Calculated properties

DFT-LDA predicts that LaNiSb (#194) (compare: mixture) has a volume V calculated within the local density approximation (LDA) of 22.36 Å³ per atom and a LDA formation energy of -0.887 eV per atom.